The F$_\text{C}$-Vac$_\text{Si}$ complex in 4H-silicon carbide (P6$_{3}$mc) (4H polytype, charge +2, spin 3/2, on the hexagonal site of Si and the quasi-cubic site of C, about Cs symmetry, nucleus: Si with 4 C at 1.85 to 1.90 Å, 1.85 Å from the atom with the most spin, mean of 2 alike, the higher in isotropic coupling's size of 2 such) was studied in DD-PBE0 on HSE06 geometries (remark: a state with opposed spins is lower; not HSE06's ground state), where its net spin on the atom (in its Voronoi cell) equals 0.012 electrons.

Within DD-PBE0 on HSE06 geometries, the B$_\text{Si}$-Cr$_\text{i}$ complex in silicon-I (charge +1, spin 2, about Cs symmetry, nucleus: Si with 4 Si at 2.36 to 2.42 Å and 1 Cr at 2.82 Å, 2.82 Å from the atom with the most spin, mean of 2 alike) is found to have a net spin on the atom (in its Voronoi cell) of 0.049 electrons.